Computed values

formula	symmetry	method	remark	ΔH_f [eV atom⁻¹]
GeSbTe₃	R3̄, No. 148	MACE-MPA-0+D3(BJ) (machine-learned potential)	-	-0.08
Ba2Pt2Au2BiAsSb2	Pm	DFT (PBEsol)	-	-0.71
Ag₂ZnAlTe₄ (silver zinc aluminum telluride)	Aem2, No. 39	DFT (PBEsol)	-	-0.20
MgHfO3	P4mm	DFT (r2SCAN)	-	-3.17
Ti-V-Mn compound Ti₃V₂Mn₃	Immm, No. 71	DFT (PBEsol)	-	-0.26
Ta-Mn compound Ta₅Mn₃	P4/mmm, No. 123	DFT (PBEsol)	-	-0.20
ZrFeRhGa	F-43m	DFT (LDA)	doubtful: it includes the strain energy of another functional's geometry	-0.60
Al₃Ga₅PSb₇	Pmm2, No. 25	DFT (PBEsol)	-	-0.13
CaFO	C2/m, No. 12	DFT (PBEsol)	-	-2.99
AlGa₅P₂Sb₄	C2, No. 5	DFT (r2SCAN)	-	-0.31
Rh-Pt compound Rh₄Pt	R3̄m, No. 166	rMS-RPBEl	doubtful: it includes the strain energy of another functional's geometry	-0.01
Ni6SiC2F6	P-31m	revTPSS	doubtful: it includes the strain energy of another functional's geometry	-0.68
Nb-Mo-Ga compound NbMoGa₆	P4/mmm, No. 123	DFT (r2SCAN)	-	-0.22
SrGeCl6	Fm-3m	hybrid DFT (HSE06)	-	-1.37
Na₂LaYSe₄ (sodium lanthanum yttrium selenide)	P2/m, No. 10	DFT (r2SCAN)	-	-2.01
Na-Cd-Pb compound Na₂CdPb	Cmcm, No. 63	DFT (r2SCAN)	-	-0.23
CdSnO₂ (cadmium tin oxide)	Pmn2₁, No. 31	SevenNet-0 (machine-learned potential)	-	-1.04
BiNi₂F₉ (bismuth nickel fluoride)	P321, No. 150	DFT (PBEsol)	-	-1.82
InCoS2	P63/mmc	DFT (PBEsol)	-	-0.42
C₂Ge₂Sn	Imm2, No. 44	rev-vdW-DF2	-	0.75
Ti₂C (titanium carbide)	P3̄m1, No. 164	DFT (r2SCAN)	-	-0.75
Mo4Rh8Co3Ru	Cm	BEEF-vdW	doubtful: it includes the strain energy of another functional's geometry	-0.14
LuGaAl₂O₆ (lutetium gallium aluminum oxide)	P4/mmm, No. 123	DFT (r2SCAN)	-	-2.53
TaCr₂AlC₂ (tantalum chromium aluminum carbide)	P6₃/mmc, No. 194	r²SCAN+rVV10	-	-0.36